First-principles data

[PET-OMat-S (machine-learned potential)] cubic sodium silver iodide NaAg3I4 (#215): volume = 38.5 Å³ per atom
[GGA-PBE] NbMoS4, sheet: work function = 5.99 eV
[PET-OMat-S (machine-learned potential)] TaNbC2 (P-6m2): shear modulus (Hill average) = 105.5 GPa, Young's modulus (Hill average) = 280.2 GPa, elastic constant C11 = 440.6 GPa, elastic constant C12 = 179.7 GPa, elastic constant C13 = 151.6 GPa, elastic constant C33 = 618.9 GPa
[PBE0@PBE] tetragonal lead tin oxide PbSnO2 (#129), nanosheet, 1-layer slab (remark: doubtful): electron affinity = 1.25 eV